transition-state theory on optB88-vdW//r2SCAN+rVV10 gives the reaction O-H* + RuO4 → O-RuO3(OH)* on disordered RuO2 layer on Ru(0001), with 3.8 OH per nm² (a model of ruthenium's native oxide) (1.57 nm² cell, gas at 10 Pa) (remark: r2SCAN+rVV10 missed its lab check on sticking probabilities; a structure isn't fully relaxed; includes a rearrangement of the surface; its electronic state is in doubt; one patch of a glass that a learned potential made; other bonds change too; the product can fall back, so it assumes a further step that takes 1 s) a log10(r_net / s⁻¹) per site at 150 °C, competing reactions neglected of 4.0, a log10(r_net / s⁻¹) per site at 250 °C, competing reactions neglected of 3.4, a log10(r_net / s⁻¹) per site at 350 °C, competing reactions neglected of 2.5 and a log10(r_net / s⁻¹) per site at 450 °C, competing reactions neglected of 0.5.
transition-state theory on r2SCAN+rVV10 gives the reaction MoO2Cl2 → MoO2Cl* + Cl* on amorphous HfO2 with no terminating surface groups (in-plane cell area 1.19 nm², pressure of the gas 10 Pa) (remark: this method missed its lab check on sticking probabilities; no saddle was found; one patch of a glass that a learned potential made; the path is probably at a poor site; the product can fall back, so it assumes a further step that takes 1 s) a log10(r_net / s⁻¹) per site at 150 °C, competing reactions neglected of -1.9, a log10(r_net / s⁻¹) per site at 250 °C, competing reactions neglected of -1.4, a log10(r_net / s⁻¹) per site at 350 °C, competing reactions neglected of -1.1 and a log10(r_net / s⁻¹) per site at 450 °C, competing reactions neglected of -0.8.
transition-state theory on ωB97M-V//r2SCAN+rVV10 predicts that the reaction O-[C3H9Si]* + MoCp2H2 → O-MoH(C5H5)2* + [C3H9Si]H (MoCp2H2 = bis(cyclopentadienyl)dihydridomolybdenum) at a full inhibitor layer of (dimethylamino)trimethylsilane (bound by SiMe3(NMe2) + H* → SiC3H9* + C2H7N; 2.8 per nm²) on amorphous SiO2 with 4.1×10¹⁴ OH/cm² (in-plane cell area 1.45 nm², pressure of the gas 10 Pa) (remark: not checked against measurements; a spectator ligand has slipped on or left its metal; one patch of a glass that a learned potential made; the slab has a lower form; with estimated vibrations) has a log10(r_net / s⁻¹) per site at 150 °C, competing reactions neglected of -36.4, a log10(r_net / s⁻¹) per site at 250 °C, competing reactions neglected of -29.5 and a log10(r_net / s⁻¹) per site at 350 °C, competing reactions neglected of -24.8.
transition-state theory on r2SCAN+rVV10 predicts that the reaction [C2H5O]* + Hf(NMe2)4 → NMe2* + [C2H5O]Hf(NMe2)3 (Hf(NMe2)4 = tetrakis(dimethylamido)hafnium) at a full inhibitor layer of ethanol (bound by EtOH → C2H5O* + ½ H2; 6.7 per nm²) on W (110), bare (in-plane cell area 1.48 nm², pressure of the gas 10 Pa) (remark: not checked against measurements; an inhibitor lifts off the surface, over an unknown barrier; an unconfirmed saddle; the separated products may be too high; with estimated vibrations) has a log10(r_net / s⁻¹) per site at 150 °C, competing reactions neglected of -26.3, a log10(r_net / s⁻¹) per site at 250 °C, competing reactions neglected of -22.6 and a log10(r_net / s⁻¹) per site at 350 °C, competing reactions neglected of -20.0.
transition-state theory on HSE06-D3(BJ)//r2SCAN+rVV10 predicts that the reaction C8H17S* → C8H16 + SH* at a full inhibitor layer of 1-octanethiol (bound by OctSH + OH* → C8H17S* + H2O; 4.5 per nm²) on amorphous Al2O3 with 7.2×10¹⁴ OH/cm² (1.11 nm² surface unit cell) (remark: r2SCAN+rVV10 missed its lab check on layers' densities and losses; one patch of a glass that a learned potential made; the loss may only thin the layer; the slab has a lower form; with estimated vibrations) has a log10(r_net / s⁻¹) per site at 150 °C, competing reactions neglected of -13.4, a log10(r_net / s⁻¹) per site at 250 °C, competing reactions neglected of -8.2, a log10(r_net / s⁻¹) per site at 350 °C, competing reactions neglected of -4.7 and a log10(r_net / s⁻¹) per site at 450 °C, competing reactions neglected of -2.1.
transition-state theory on r2SCAN+rVV10 gives the reaction RuCp2 → C10H9Ru* + H* (by C-H scission; RuCp2 = bis(cyclopentadienyl)ruthenium) at a full inhibitor layer of acetylacetone (enol) (bound by Hacac → C5H7O2* + ½ H2; 2.7 per nm²) on Cu (111), bare (in-plane cell area 1.48 nm², pressure of the gas 10 Pa) (remark: not checked against measurements; assumes that the H is carried off; the inhibitors move aside, over an unknown barrier; with estimated vibrations) a log10(r_net / s⁻¹) per site at 150 °C, competing reactions neglected of -9.4, a log10(r_net / s⁻¹) per site at 250 °C, competing reactions neglected of -7.6 and a log10(r_net / s⁻¹) per site at 350 °C, competing reactions neglected of -6.3.
transition-state theory on optB88-vdW//r2SCAN+rVV10 predicts that the reaction O-[C4H12NSi]* + MoCl5 → O-MoCl4* + [C4H12NSi]Cl* at a full inhibitor layer of bis(dimethylamino)dimethylsilane (bound by SiMe2(NMe2)2 + H* → SiC4H12N* + C2H7N; 2.0 per nm²), less one molecule per cell, on amorphous TiO2 with 4.1×10¹⁴ OH/cm² (in-plane cell area 1.46 nm², pressure of the gas 10 Pa) (remark: not checked against measurements; an unconfirmed saddle; one patch of a glass that a learned potential made; the product can fall back, so it assumes a further step that takes 1 s; with estimated vibrations) has a log10(r_net / s⁻¹) per site at 250 °C, competing reactions neglected of -6.8, a log10(r_net / s⁻¹) per site at 400 °C, competing reactions neglected of -7.4 and a log10(r_net / s⁻¹) per site at 550 °C, competing reactions neglected of -8.6.
transition-state theory on r2SCAN+rVV10 gives the reaction Mo(MeCp)(CO)2(NO) → O* + C8H7MoNO2* (Mo(MeCp)(CO)2(NO) = dicarbonyl(methylcyclopentadienyl)(nitrosyl)molybdenum) at a full inhibitor layer of acetic acid (bound by AcOH → C2H3O2* + ½ H2; 5.6 per nm²), less one molecule per cell, on bare TiN(100) (1.78 nm² cell, gas at 10 Pa) (remark: not checked against measurements; its electronic state is in doubt; with estimated vibrations) a log10(r_net / s⁻¹) per site at 150 °C, competing reactions neglected of 4.2, a log10(r_net / s⁻¹) per site at 250 °C, competing reactions neglected of 4.1 and a log10(r_net / s⁻¹) per site at 350 °C, competing reactions neglected of 3.5.